* Ti2NbZn (space group P4/mmm), neutral Va_Ti defect, 32-site supercell: r2SCAN+D3(BJ) density of states N(E) averaged over approximately EF ± 0.4 eV 0.988 states/eV per atom
* Sc5Te3 (space group P-31m), In substituting for Sc (5-fold site), 1 in 30: DFT (PBEsol) density of states N(E) averaged over approximately EF ± 0.4 eV 0.837 states/eV per atom
* Ba9SrCa2 (space group P4/mmm), neutral Va_Ba defect (next to 4 Ba and 4 Ca), 24-site supercell: WC density of states N(E) averaged over approximately EF ± 0.4 eV 1.200 states/eV per atom
* Mo3Ag (space group Cmmm), neutral Ag_Mo defect (8-fold site), 36-site supercell: SOGGA density of states N(E) averaged over approximately EF ± 0.4 eV 0.723 states/eV per atom
* Ag3Cu7 (space group R-3m), Mg substituting for Ag (next to 9 Ag and 3 Cu), 11.1% Mg: r2SCAN meta-GGA density of states N(E) averaged over approximately EF ± 0.4 eV 0.283 states/eV per atom
* HfPd6Zn5 (space group Cmmm): r2SCAN+SOC density of states N(E) averaged over approximately EF ± 0.4 eV 0.311 states/eV per atom
* barium disilicide (BaSi2) (space group P6/mmm), Ca_Ba defect, substituted fraction x = 1/12: HSE06 hybrid DFT density of states N(E) averaged over approximately EF ± 0.4 eV 0.458 states/eV per atom
* In6Al5GeP10Sb2 (space group P3m1), intermediate defect pair: r2SCAN meta-GGA density of states N(E) averaged over approximately EF ± 0.4 eV 0.111 states/eV per atom
* NbV2Ga2 (space group C2/m): rev-vdW-DF2 density of states N(E) averaged over approximately EF ± 0.4 eV 0.705 states/eV per atom
* Nb3B2 (space group P4/mbm): HSE06 hybrid DFT density of states N(E) averaged over approximately EF ± 0.4 eV 0.246 states/eV per atom
* Ti6Ru5Ir (space group Immm), Hf_Ti defect (next to 2 Ir and 6 Ru), substituted fraction x = 1/12: DFT (PBEsol) (remark: doubtful: it relaxed to a cell whose proportions differ from the given one's by over 8%) density of states N(E) averaged over approximately EF ± 0.4 eV 0.506 states/eV per atom
* ThCo9Si2 (space group I4_1/amd), neutral Va_Si defect, 24-site supercell: HSE06 hybrid DFT density of states N(E) averaged over approximately EF ± 0.4 eV 0.363 states/eV per atom, spin polarization near EF -10.96 %, total magnetic moment per cell 30.08 μ_B, maximum site-projected spin moment 1.990 μ_B
* CsRb2OsO4 (space group I-4m2): BEEF-vdW density of states N(E) averaged over approximately EF ± 0.4 eV 0.394 states/eV per atom, spin polarization near EF 81.91 %, maximum site-projected spin moment 0.628 μ_B
* Ag3SiTe4 (space group I-42m), I_Te defect, substituted fraction x = 1/16: r2SCAN meta-GGA density of states N(E) averaged over approximately EF ± 0.4 eV 0.455 states/eV per atom
* HfTi2MoN4 (space group P-3m1), neutral N vacancy (next to 3 Mo and 3 Ti), 32-atom cell: rMS-RPBEl density of states N(E) averaged over approximately EF ± 0.4 eV 0.514 states/eV per atom
* Ni2CuBi4 (space group P2_1/m): WC density of states N(E) averaged over approximately EF ± 0.4 eV 0.405 states/eV per atom